DFT results

MnZr3N (Pm-3m) | r2SCAN | formation energy: -0.81 eV per atom
RhFeSrNaO6 (R3) | r²SCAN+U | formation energy: -1.66 eV per atom
WHfY2O8 (C2) | r2SCAN | formation energy: -3.41 eV per atom
BiGaB2O6 (R-3) | PBE | formation energy: -1.98 eV per atom
BeHF (C2/m) | r²SCAN+rVV10 | formation energy: -1.73 eV per atom
AuLi5O4 (C2/m) | PBE | formation energy: -1.54 eV per atom
GaLiS2 (I-42d) | r²SCANh | formation energy: -1.22 eV per atom
VF2 (P21212) | r²SCAN+U | formation energy: -2.98 eV per atom
alpha-Fe2O3 | r²SCAN+U | formation energy: -1.70 eV per atom; vs experiment: formation enthalpy = -825 kJ/mol, or -1.71 eV/atom (dehydrated at 400 C)
PdCdCl4 (P-42c) | r2SCAN | formation energy: -0.96 eV per atom
Pt4LaB4 (P42/n) | PBE | formation energy: -0.49 eV per atom
Na2(N3)F (R-3m) | r2SCAN | formation energy: -1.05 eV per atom
NiPCl7 (P63) | r2SCAN | formation energy: -0.84 eV per atom
AuCs3O (Pm-3m) | r²SCANh | formation energy: -0.76 eV per atom
TiEu2O3Br (P4/nmm) | PBE | formation energy: -2.68 eV per atom
FeH2F5 (C2/c) | r2SCAN | formation energy: -2.10 eV per atom
InBaIO6 (P312) | PBE | formation energy: -1.34 eV per atom
Ni2La2BaO6 (I4/mmm) | r²SCAN+U | formation energy: -2.65 eV per atom
MgLa2O4 (I4/mmm) | r2SCAN | formation energy: -3.35 eV per atom
Sn2ScKS6 (C2/m) | r²SCAN+rVV10 | formation energy: -1.13 eV per atom
ThCoI4Br2 (C2/m) | r²SCAN+U | formation energy: -1.14 eV per atom
CaPtO2(OH)2 (Fdd2), no spin | r²SCAN+rVV10 | formation energy: -1.50 eV per atom
KH3PO4Cl (P3) | r2SCAN | formation energy: -1.71 eV per atom
CsZnSbAs (P4/nmm) | PBE | formation energy: -0.30 eV per atom
TiN (P63/mmc) | r2SCAN | formation energy: -1.87 eV per atom; vs experiment: TiN (Fm-3m): formation enthalpy = -1.7508 eV/atom (298 K)
AcLaBa3Sb2Se3 (R3m) | r²SCAN+rVV10 | formation energy: -2.00 eV per atom
Mn2OF2 (Cc) | r²SCAN+U | formation energy: -2.51 eV per atom
Al2VO8P (C2) | r²SCAN+U | formation energy: -2.85 eV per atom
Mn2BaN2 (P-3m1) | r2SCAN | formation energy: -0.57 eV per atom
Mo2Na3Br9 (P1) | r²SCAN+rVV10 | formation energy: -1.17 eV per atom
Ir3TeI3Br4 (P3m1) | r2SCAN | formation energy: -0.30 eV per atom
ZnPrLi5Sb3 (R3m) | r²SCAN+rVV10 | formation energy: -0.73 eV per atom